Relaxed structures from a DFT study of gaseous NiMe2(tmeda); name: dimethyl(tetramethylethylenediamine)nickel

They can include metastable forms and fragments. An ion may have rearranged or come apart. Learned potentials proposed many of the starting structures.

The neutral form of NiMe2(tmeda) (8 C, 22 H, 2 N and 1 Ni atoms, singlet), relaxed in ωB97X-D3(BJ):
33
pbc="F F F"
Ni -0.404 -0.642 0.602
C -2.07 -0.812 1.537
H -1.983 -1.32 2.511
H -2.767 -1.415 0.923
H -2.564 0.161 1.73
C 0.106 -2.312 1.397
H -0.736 -3.005 1.553
H 0.547 -2.116 2.394
H 0.865 -2.862 0.806
C 2.574 -0.618 0.501
N 1.42 -0.396 -0.381
C 1.475 -1.339 -1.508
C 1.435 0.995 -0.864
C 0.061 1.384 -1.37
N -0.948 1.147 -0.324
C -0.92 2.221 0.679
C -2.282 1.083 -0.938
H 2.494 0.037 1.379
H 3.524 -0.409 -0.027
H 2.575 -1.657 0.85
H 1.433 -2.363 -1.122
H 2.404 -1.204 -2.095
H 0.609 -1.195 -2.168
H 1.719 1.64 -0.021
H 2.197 1.138 -1.654
H -0.206 0.767 -2.24
H 0.052 2.439 -1.706
H -1.659 2.003 1.459
H -1.148 3.202 0.219
H 0.067 2.27 1.158
H -3.036 0.923 -0.16
H -2.322 0.235 -1.635
H -2.513 2.018 -1.484

The cation of NiMe2(tmeda) (8 C, 22 H, 2 N and 1 Ni atoms, charge +1, doublet), relaxed in ωB97X-D3(BJ):
33
pbc="F F F"
Ni -0.664 -0.697 0.29
C -2.117 -0.892 1.494
H -2.655 -1.847 1.434
H -1.513 -0.866 2.425
H -2.832 -0.059 1.484
C -1.997 -1.151 -1.006
H -1.882 -2.237 -1.156
H -3.046 -0.909 -0.812
H -1.629 -0.599 -1.885
C 2.021 -1.552 0.268
N 1.131 -0.89 -0.711
C 1.103 -1.681 -1.956
C 1.571 0.495 -0.993
C 1.298 1.397 0.2
N -0.114 1.272 0.637
C -1.005 2.078 -0.225
C -0.252 1.72 2.038
H 1.679 -2.584 0.43
H 3.063 -1.58 -0.096
H 2.003 -1.027 1.234
H 2.112 -1.753 -2.396
H 0.737 -2.694 -1.741
H 0.43 -1.209 -2.683
H 1.013 0.844 -1.873
H 2.644 0.521 -1.254
H 1.939 1.116 1.047
H 1.538 2.445 -0.048
H -0.897 1.777 -1.275
H -0.765 3.151 -0.134
H -2.048 1.914 0.074
H -1.305 1.665 2.341
H 0.098 2.76 2.15
H 0.341 1.072 2.699

The anion of NiMe2(tmeda) (8 C, 22 H, 2 N and 1 Ni atoms, charge -1, doublet), relaxed in ωB97X-D3(BJ):
33
pbc="F F F"
Ni 0.825 -2.198 1.115
C -0.947 -3.119 1.046
H -1.809 -2.43 1.177
H -1.112 -3.631 0.072
H -1.049 -3.906 1.824
C 2.589 -1.26 1.156
H 3.444 -1.963 1.061
H 2.756 -0.705 2.106
H 2.702 -0.512 0.342
C 0.599 -0.549 -2.348
N -0.732 0.011 -2.123
C -1.745 -0.974 -2.478
C -0.917 0.41 -0.722
C 0.002 1.555 -0.31
N -0.435 2.199 0.932
C -0.333 1.294 2.074
C 0.344 3.399 1.174
H 0.82 -1.404 -1.676
H 1.372 0.214 -2.18
H 0.679 -0.883 -3.395
H -2.749 -0.541 -2.346
H -1.632 -1.259 -3.538
H -1.682 -1.894 -1.858
H -0.769 -0.462 -0.054
H -1.958 0.756 -0.605
H -0.015 2.315 -1.111
H 1.045 1.192 -0.206
H -0.964 0.407 1.929
H -0.677 1.816 2.982
H 0.703 0.932 2.237
H 1.43 3.19 1.305
H -0.016 3.901 2.088
H 0.231 4.1 0.331

The neutral form of NiMe(tmeda) (7 C, 19 H, 2 N and 1 Ni atoms, doublet), relaxed in ωB97X-D3(BJ):
29
pbc="F F F"
Ni -0.653 -1.072 -0.146
C -2.376 -1.948 -0.496
H -2.854 -1.593 -1.432
H -2.291 -3.047 -0.602
H -3.111 -1.779 0.316
C -1.004 1.454 -1.542
N -0.792 1.066 -0.147
C -1.935 1.471 0.671
C 0.478 1.569 0.383
C 1.627 0.68 -0.075
N 1.368 -0.729 0.264
C 2.222 -1.616 -0.535
C 1.592 -0.986 1.693
H -0.165 1.117 -2.165
H -1.912 0.96 -1.914
H -1.111 2.553 -1.647
H -2.068 2.571 0.681
H -2.842 0.996 0.271
H -1.796 1.113 1.701
H 0.414 1.56 1.48
H 0.667 2.619 0.081
H 1.73 0.744 -1.167
H 2.583 1.029 0.364
H 3.297 -1.433 -0.337
H 2.019 -1.46 -1.603
H 1.988 -2.661 -0.291
H 1.354 -2.035 1.913
H 0.928 -0.36 2.303
H 2.644 -0.784 1.978

The cation of NiMe(tmeda) (7 C, 19 H, 2 N and 1 Ni atoms, charge +1, triplet), relaxed in ωB97X-D3(BJ):
29
pbc="F F F"
Ni -0.984 -0.755 0.182
C -1.711 -1.955 -1.148
H -1.146 -1.909 -2.091
H -1.673 -2.986 -0.756
H -2.764 -1.687 -1.344
C 1.129 -0.875 2.147
N 0.983 -0.847 0.675
C 1.627 -2.039 0.084
C 1.544 0.4 0.097
C 0.579 1.562 0.293
N -0.763 1.22 -0.244
C -1.811 2.061 0.374
C -0.808 1.368 -1.716
H 0.632 -0.008 2.603
H 0.668 -1.79 2.544
H 2.194 -0.862 2.434
H 2.71 -2.041 0.292
H 1.178 -2.946 0.512
H 1.462 -2.046 -1.001
H 1.711 0.221 -0.975
H 2.524 0.632 0.546
H 0.466 1.789 1.362
H 0.971 2.473 -0.191
H -1.638 3.128 0.156
H -1.815 1.917 1.463
H -2.792 1.773 -0.028
H -1.791 1.045 -2.083
H -0.044 0.737 -2.186
H -0.639 2.42 -2.001
